| compound | symmetry | lab value | theory | remark | formation energy [eV/atom] |
|---|---|---|---|---|---|
| wurtzite ZnS | P63mc | ZnS (sphalerite, F-43m): formation enthalpy -205.98 kJ/mol (298.15 K) | HSE06 | - | -0.94 |
| YSO | Cm, no. 8 | - | PBEsol | - | -2.35 |
| NaAg2InCl6 | R3 | - | MACE-MPA-0 (machine-learned potential) | - | -1.10 |
| ordered Hg₀.₂₅Zn₀.₇₅S₀.₈₇₅Se₀.₁₂₅ | P3m1, no. 156 | - | HSE06 | doubtful: it includes the strain energy of another functional's geometry | -0.73 |